Ba3ThSe7 (space group Imm2); phonons at Γ and the response to a field (r2SCAN+rVV10); ε_static as supplied to AMSET 12.0; polar phonon effective energy ħω_eff 21 meV
Ag2CdZn (space group P4/mmm); DFT (r2SCAN); current spin polarization P (majority minus minority) 0.00 %; smallest unscreened plasma frequency for any polarisation direction 7.86 eV; maximum plasma frequency over all directions 8.81 eV; product of bulk resistivity and electron mean free path 10.1 10⁻¹⁶ Ω m²; best-axis ρλ product 9.4 10⁻¹⁶ Ω m²; (ρλ)_max (worst axis) 11.8 10⁻¹⁶ Ω m²
Ba2GaPbN (space group P2_1/m); r2SCAN+rVV10; compression modulus 40 GPa
CeNiTeO6 (space group P4_2nm); r2SCAN+U (remark: without scattering by spins); κ_ph,a (300 K, r2SCAN+U BTE) 4.14 W/m·K; lattice contribution to the thermal conductivity along b at 300 K (Peierls–Boltzmann equation, r2SCAN with a Hubbard U correction) 4.14 W/m·K; r²SCAN+U Boltzmann transport lattice thermal conductivity κ_lat along [001] at 300 K 3.43 W/m·K; largest principal value of the r2SCAN+U BTE lattice thermal conductivity tensor at 300 K 4.14 W/m·K; directionally averaged isotopically pure lattice thermal conductivity κ_lat at 300 K from the Boltzmann transport equation with r²SCAN+U 3.93 W/m·K
SrPrVO4 (space group I4mm); hybrid DFT (HSE06); mass per unit volume 6.13 g/cc; decomposition energy ΔE_d (compound minus competing phases) 5 meV/atom
BaIn2Al2 (space group C2/m), no spin; DFT (r2SCAN); V/N 27 Å³ per atom
Mo3Fe3C (space group Fd-3m); r2SCAN, with independent particles; k_film(193 nm) 2.31; thin-film refractive index (n) at λ = 193 nm 1.47; layer thickness d (OD = 3, λ = 193 nm) 47 nm
Ba3Al3NbSi2O14 (space group P321); hybrid DFT (HSE06); calculated minimum vertical gap between the valence and conduction bands 5.57 eV; calculated band gap with SOC 5.54 eV; mass per unit volume 4.51 g/cc; decomposition energy ΔE_d (compound minus competing phases) 2 meV/atom
TiSn2O4 (space group P4_2/mbc); r2SCAN+rVV10; V/N 15 Å³ per atom
Bi3SbTe6 (space group P21/m); r2SCAN with independent particles and HSE06's gap, where absorption reaches 1 per μm (remark: by direct transitions alone, 0.13 eV above the indirect gap); optical absorption edge taken at α = 1 μm⁻¹ 1.05 eV
Mg2ZrSn (space group Fm-3m); DFT (r2SCAN); net magnetic moment μ 0.5 μB/atom
PtAl5 (space group I4/mcm); DFT (r2SCAN); net magnetic moment μ 0.0 μB/atom
Mg3SbN (space group Pm-3m); an independent-particle absorption spectrum (r2SCAN+rVV10, shifted to G0W0's gap) (remark: by direct transitions alone, 0.11 eV above the indirect gap); optical absorption edge taken at α = 1 μm⁻¹ 1.87 eV
Hf3SnO8(-111) (space group P1); DFT (r2SCAN); E_surf 1.4 J/m²
Ag2BeSnSe4 (space group I-42m); r2SCAN+rVV10; κ_L along a at 300 K (BTE, r2SCAN) 1.05 W/m·K; lattice thermal conductivity along the b axis at 300 K (BTE, r2SCAN) 1.05 W/m·K; lattice thermal conductivity along the c axis at 300 K (BTE, r2SCAN) 0.67 W/m·K; κ-weighted median phonon MFP (r2SCAN, BTE, 300 K) 6.4 nm; κ_L (avg., isotopically pure, 300 K, r2SCAN-BTE) 0.93 W/m·K; relative weight of four-phonon processes in the scattering of heat-conducting phonons at 300 K (r2SCAN Boltzmann transport) 30.0 %
CdInSbTe (space group R3m); r2SCAN+rVV10; κ_L along a at 300 K (BTE, r2SCAN) 5.54 W/m·K; lattice thermal conductivity along the b axis at 300 K (BTE, r2SCAN) 5.54 W/m·K; lattice thermal conductivity along the c axis at 300 K (BTE, r2SCAN) 5.23 W/m·K; κ-weighted median phonon MFP (r2SCAN, BTE, 300 K) 107.5 nm; κ_L (avg., isotopically pure, 300 K, r2SCAN-BTE) 5.50 W/m·K; relative weight of four-phonon processes in the scattering of heat-conducting phonons at 300 K (r2SCAN Boltzmann transport) 24.8 %